DFT results

Pt$_5$Pd$_4$(010) surface (Immm, No. 71), 4.1 Å thick film | MACE-MPA-0 (machine-learned potential) | surface energy σ: 1.89 J m-2